Compound  Symmetry  Case  experiment  Functional  Remark  Result
Al3 As2 Sb1  No. 156  neutral V_{Al} (site 3 of 6), 36-atom cell, μ_i = μ_i(pure element)  -  DFT-PBE  -  energy of formation 3.24 eV
Cd1 Te2 Zn1  No. 156  In_{Cd}, dopant: In, 11.1%  -  DFT-r2SCAN  -  unit-cell parameter a 4.474 Å; cell parameter along the c axis 7.424 Å; mean dopant–neighbour distance over the 4 closest atoms 2.895 Å; change in cell volume per atom 1.014 %
Al2 Ga1 In1 O6  No. 164  (10-10)-oriented surface, 8.2 Å thick film  -  HSE06@PBE  -  calculated electronic band gap 3.41 eV
Co1 Fe2 Pd1  No. 123  (110)-oriented surface, 5.8 Å thick film  -  DFT-PBE  -  E_surf 1.95 J/m^2
copper(I) iodide  No. 156  free-standing 2D crystal, 3L  bulk CuI (sphalerite, F-43m): band gap 3.06 eV (298 K)  PBEsol+D3(BJ)  -  calculated electronic band gap 1.70 eV
S8 Si3 Sn1  No. 5  -  -  revPBE  -  atomic volume 26.3 Å^3/atom
Nb2CN  R-3m  -  -  DFT-PBE  -  electronic DOS in a window of about ±0.4 eV centered on the Fermi energy 0.332 states/eV per atom
NiSb2  Pnnm  (010) surface, 12.5 Å film  -  DFT-r2SCAN  -  E_surf 0.85 J/m^2
Ru4CoNiAl6  Cmmm  (010) surface, 12.4 Å film  -  DFT-r2SCAN  doubtful: it includes the strain energy of another functional's geometry  E_surf 2.40 J/m^2
Au1 Ge4 Pd3 Sr2  No. 21  -  -  PET-MAD-S 1.6 (machine-learned potential)  -  formation enthalpy -0.68 eV/atom
B20 ruthenium monosilicide  -  Ni_{Ru}, substitution level 1/32  -  DFT-r2SCAN  -  substitution energy 0.66 eV
Mg1 S5 Zn4  No. 160  -  -  PET-OMat-S (machine-learned potential)  -  bulk modulus B_0 66 GPa